r2SCAN run on diamond cubic Si in Fd-3m, B on Si's site next to interstitial Cu, charge 0, C3v symmetry, local vibrational mode: the only one found about its light atoms (remark: further local modes may be missing) finished: share of the mode's kinetic energy (on the defect's B) = 0.88, share of the mode's kinetic energy (on a Si 2.06 Å from the defect's B) = 0.09, angle of the motion from a ⟨111⟩ direction (for the defect's B) = 0 degrees
r2SCAN run on 4H-SiC, nearest-neighbor C_Si–H_i pair, 4H polytype, charge 0, Cs symmetry, local vibrational mode: the 2nd highest of 5, a bend or wag of H across its bond to C finished: share of the mode's kinetic energy (on the defect's H) = 0.65, share of the mode's kinetic energy (on a C 1.10 Å from the defect's H) = 0.23, share of the mode's kinetic energy (on the defect's C) = 0.02, angle of the motion from the c axis (for the defect's H) = 20 degrees
r2SCAN run on α-quartz SiO2 in P3221, nearest-neighbor F_O–V_Si pair, charge -2, C1 symmetry, local vibrational mode: the only one, mainly a stretch of Si-F, in a phonon gap finished: share of the mode's kinetic energy (on the defect's F) = 0.49, share of the mode's kinetic energy (on a Si 1.57 Å from the defect's F) = 0.41, angle of the motion from the c axis (for the defect's F) = 69 degrees